Calculated properties

When GaAl2In3N6 [#12] is calculated with DFT-LDA, the hole mass (harmonic mean over directions) is 0.586 m_e.
When a 2D sheet of Bi4Sb2TeS8 is calculated with DFT (PBEsol), the hole mass (harmonic mean over directions) is 0.440 m_e and the energy of mixing from Bi4Sb2Te9 and Bi4Sb2S9 as such sheets is 27.50 meV/atom.
When Al4PbSnO8 [#6] is calculated with DFT (PBEsol) (remark: doubtful), the hole mass (harmonic mean over directions) is 2.450 m_e.
We ran GFN1-xTB (tight binding) on Ag3CuBr4 [#215] and found that its hole mass (harmonic mean over directions) is 2.564 m_e, its shear modulus (Hill average) is 6.50 GPa, its Young's modulus (Hill average) is 18.52 GPa, its highest zone-centre vibration of the computed cell is 175.1 cm⁻¹, its energy of mixing from AgBr and CuBr in the F-43m structure is -13.45 meV/atom and its Poisson's ratio (Hill average) is 0.424.
We ran r2SCAN meta-GGA on a sheet of H2NiO2 [P-3m1] (1 layer) and found that its hole mass (harmonic mean over directions) is 1.158 m_e and its largest spin moment on one atom is 1.685 μB.
When SnTiCd2O6 [#146] is calculated with DFT (PBEsol), the hole mass (harmonic mean over directions) is 1.251 m_e and the energy of mixing from CdSnO3 and CdTiO3 in the R-3 structure is 26.93 meV/atom.
When AlGaCl6 [C2] is calculated with PBE+D3(BJ), the hole mass (harmonic mean over directions) is 1.714 m_e.
When Zn2Mg2SiGeO8 [#44] is calculated with DFT-LDA, the hole mass (harmonic mean over directions) is 1.129 m_e.